{"formula": "P-4m2 Si3Ge with 1.9×10²⁰ C atoms/cm³ occupying 0.521% of the Si positions", "case": "ordered alloy, periodic array of neutral dopants, site next to 4 Si, undoped r2SCAN lattice, site symmetry -42m, no SOC", "xc": "TASK on r²SCAN geometries", "remark": "not checked against measurements; another form is close in energy, and other methods may prefer it", "calculated gap between occupied and unoccupied bands of the doped supercell at the sampled k-points [eV]": 0.749}